Simulation summary

r²SCAN+rVV10 gives a 4-layer stack of GaSe in AbbA BccB CaaC BccB stacking (sites lettered from the bottom, anions in capitals) (remark: not checked against measurements) a CBM weight on layer 1 from the bottom of 20 %, a CBM weight on layer 2 from the bottom of 32 %, a CBM weight on layer 3 from the bottom of 30 % and a CBM weight on layer 4 from the bottom of 18 %.